Calculated properties

Cs2BaTlSb2 (Pmc21)
functional: r2SCAN+rVV10
Bader partial charge averaged over Cs sites: 0.65 e
Bader partial charge averaged over Ba sites: 1.30 e
Bader partial charge averaged over Tl sites: -0.05 e
Bader partial charge averaged over Sb sites: -1.28 e

Ga2LaY3 (Pmc21)
functional: r²SCAN
Bader partial charge averaged over La sites: 1.06 e
Bader partial charge averaged over Y sites: 1.25 e
Bader partial charge averaged over Ga sites: -2.41 e

C2K2O6Rb (R-3m)
functional: r²SCAN
Bader partial charge averaged over Rb sites: 0.90 e
Bader partial charge averaged over K sites: 0.88 e
Bader partial charge averaged over C sites: 2.38 e
Bader partial charge averaged over O sites: -1.24 e

NaSrAuSe2 (P2/c)
functional: r2SCAN+rVV10
Bader partial charge averaged over Na sites: 0.85 e
Bader partial charge averaged over Sr sites: 1.53 e
Bader partial charge averaged over Au sites: -0.26 e
Bader partial charge averaged over Se sites: -1.06 e

CuF6MgSr (C2/c)
functional: r2SCAN+U
Bader partial charge averaged over Sr sites: 1.76 e
Bader partial charge averaged over Cu sites: 1.45 e
Bader partial charge averaged over Mg sites: 1.79 e
Bader partial charge averaged over F sites: -0.83 e

Ag2PSe3 (P212121)
functional: r²SCAN
Bader partial charge averaged over Ag sites: 0.36 e
Bader partial charge averaged over P sites: 0.40 e
Bader partial charge averaged over Se sites: -0.37 e

CeLi4S8Y3 (R-3m)
functional: r²SCAN
Bader partial charge averaged over Li sites: 0.91 e
Bader partial charge averaged over Ce sites: 1.85 e
Bader partial charge averaged over Y sites: 2.02 e
Bader partial charge averaged over S sites: -1.45 e

Br6K2Os (I4/mmm)
functional: r2SCAN+rVV10
Bader partial charge averaged over K sites: 0.88 e
Bader partial charge averaged over Os sites: 1.13 e
Bader partial charge averaged over Br sites: -0.48 e

Sr2MnUO6 (P21/c)
functional: r2SCAN+U
Bader partial charge averaged over Sr sites: 1.63 e
Bader partial charge averaged over Mn sites: 1.58 e
Bader partial charge averaged over U sites: 2.91 e
Bader partial charge averaged over O sites: -1.29 e

SrAgBiF6 (P42nm)
functional: r²SCAN
Bader partial charge averaged over Ag sites: 0.80 e
Bader partial charge averaged over Sr sites: 1.73 e
Bader partial charge averaged over Bi sites: 2.25 e
Bader partial charge averaged over F sites: -0.80 e

C10H20N4O3 (P-1)
functional: r2SCAN+rVV10
Bader partial charge averaged over C sites: 0.55 e
Bader partial charge averaged over H sites: 0.11 e
Bader partial charge averaged over O sites: -1.09 e
Bader partial charge averaged over N sites: -1.11 e

Br6NaRb2Tl3 (C2/m)
functional: r2SCAN+rVV10
Bader partial charge averaged over Rb sites: 0.83 e
Bader partial charge averaged over Na sites: 0.88 e
Bader partial charge averaged over Tl sites: 0.67 e
Bader partial charge averaged over Br sites: -0.76 e

La2PdAu3Zn4 (P-4m2)
functional: r²SCAN
Bader partial charge averaged over La sites: 1.65 e
Bader partial charge averaged over Pd sites: -0.72 e
Bader partial charge averaged over Au sites: -1.16 e
Bader partial charge averaged over Zn sites: 0.22 e

Li4Pu3ScSe8 (R-3m)
functional: r²SCAN
Bader partial charge averaged over Li sites: 0.91 e
Bader partial charge averaged over Sc sites: 1.82 e
Bader partial charge averaged over Pu sites: 1.71 e
Bader partial charge averaged over Se sites: -1.32 e

AlBF2O3Ra (P-62c)
functional: r²SCAN
Bader partial charge averaged over Ra sites: 1.75 e
Bader partial charge averaged over Al sites: 2.60 e
Bader partial charge averaged over B sites: 2.42 e
Bader partial charge averaged over O sites: -1.66 e
Bader partial charge averaged over F sites: -0.90 e

Rh2SiSb (P21/m)
functional: r²SCAN
Bader partial charge averaged over Rh sites: -0.66 e
Bader partial charge averaged over Si sites: 0.84 e
Bader partial charge averaged over Sb sites: 0.47 e

CdCu4Er (F-43m)
functional: r²SCAN
Bader partial charge averaged over Er sites: 1.57 e
Bader partial charge averaged over Cu sites: -0.36 e
Bader partial charge averaged over Cd sites: -0.11 e

CaAgAs (Pnma)
functional: r²SCAN
Bader partial charge averaged over Ca sites: 1.41 e
Bader partial charge averaged over Ag sites: -0.12 e
Bader partial charge averaged over As sites: -1.29 e

Co2S2Sc7 (Imm2)
functional: r²SCAN
Bader partial charge averaged over Sc sites: 1.29 e
Bader partial charge averaged over Co sites: -2.84 e
Bader partial charge averaged over S sites: -1.67 e

Ra2Pt3O8 (C2/m)
functional: r²SCAN
Bader partial charge averaged over Ra sites: 1.67 e
Bader partial charge averaged over Pt sites: 1.56 e
Bader partial charge averaged over O sites: -1.00 e

doubly ordered perovskite HoNaNiO6W
functional: r2SCAN+U
Bader partial charge averaged over Na sites: 0.89 e
Bader partial charge averaged over Ho sites: 2.22 e
Bader partial charge averaged over Ni sites: 1.38 e
Bader partial charge averaged over W sites: 3.16 e
Bader partial charge averaged over O sites: -1.27 e

BiS (Pnma)
functional: r2SCAN+rVV10
Bader partial charge averaged over Bi sites: 0.93 e
Bader partial charge averaged over S sites: -0.93 e

SrZrN2 (P4/nmm)
functional: r²SCAN
Bader partial charge averaged over Sr sites: 1.48 e
Bader partial charge averaged over Zr sites: 2.23 e
Bader partial charge averaged over N sites: -1.85 e

AgCrO4Pd (Imma)
functional: r2SCAN+U
Bader partial charge averaged over Ag sites: 0.76 e
Bader partial charge averaged over Pd sites: 1.39 e
Bader partial charge averaged over Cr sites: 1.87 e
Bader partial charge averaged over O sites: -1.01 e

C15H18N2O5 (P-1)
functional: r2SCAN+rVV10
Bader partial charge averaged over C sites: 0.25 e
Bader partial charge averaged over H sites: 0.28 e
Bader partial charge averaged over O sites: -1.25 e
Bader partial charge averaged over N sites: -1.32 e

RbGdSiS4 (Pnma)
functional: r2SCAN+rVV10
Bader partial charge averaged over Rb sites: 0.85 e
Bader partial charge averaged over Gd sites: 1.96 e
Bader partial charge averaged over Si sites: 2.72 e
Bader partial charge averaged over S sites: -1.38 e

Ga3Mg2Ru (Cmcm)
functional: r²SCAN
Bader partial charge averaged over Mg sites: 1.58 e
Bader partial charge averaged over Ru sites: -1.44 e
Bader partial charge averaged over Ga sites: -0.58 e

C10H9FN2O4 (P-1)
functional: r2SCAN+rVV10
Bader partial charge averaged over C sites: 0.41 e
Bader partial charge averaged over H sites: 0.10 e
Bader partial charge averaged over O sites: -0.84 e
Bader partial charge averaged over N sites: -0.46 e
Bader partial charge averaged over F sites: -0.68 e

CCo2GeSc (Cmcm)
functional: r²SCAN
Bader partial charge averaged over Sc sites: 1.73 e
Bader partial charge averaged over Co sites: -0.07 e
Bader partial charge averaged over Ge sites: -0.30 e
Bader partial charge averaged over C sites: -1.28 e

MnRh2Y (Fm-3m)
functional: r²SCAN
Bader partial charge averaged over Y sites: 1.62 e
Bader partial charge averaged over Mn sites: 0.65 e
Bader partial charge averaged over Rh sites: -1.13 e

Mg3NiPt2Y3 (P-62m)
functional: r²SCAN
Bader partial charge averaged over Y sites: 1.62 e
Bader partial charge averaged over Mg sites: 1.37 e
Bader partial charge averaged over Ni sites: -3.32 e
Bader partial charge averaged over Pt sites: -2.83 e

Cs2CaCuBr5 (Cmc21)
functional: r2SCAN+rVV10
Bader partial charge averaged over Cs sites: 0.84 e
Bader partial charge averaged over Ca sites: 1.56 e
Bader partial charge averaged over Cu sites: 0.51 e
Bader partial charge averaged over Br sites: -0.75 e